Computed values

DFT-r2SCAN run on Ir3Ge7 [Im-3m] finished: volume = 16.5 Å³ per atom
r2SCAN+U run on CrFeRb4O8 [#8] finished: volume = 18.6 Å³ per atom
DFT-r2SCAN run on Mo2NbTiN2 [#99] finished: volume = 12.1 Å³ per atom
DFT-r2SCAN run on KP3 [#146] finished: volume = 28.4 Å³ per atom
DFT-r2SCAN run on CuCsPTeSe2 [#14] finished: volume = 31.6 Å³ per atom
DFT-HSE06 run on PbBa2 [#194] finished: volume = 43.4 Å³ per atom
DFT-r2SCAN run on wurtz-kesterite SnCdAg2S4 finished: volume = 24.6 Å³ per atom
r2SCAN+U run on Mo3Nb2O14 [#11] finished: volume = 14.0 Å³ per atom